First-principles data

Task: estimate the Boltzmann equation in the hybrid HSE06 result for tetragonal Ag$_{2}$HgGeSe$_{4}$ (space group I$\bar{4}$2m).
Answer: mode-averaged relative phonon linewidth ⟨Γ/ω⟩ (HSE06 + BTE, 300 K) 8.24 %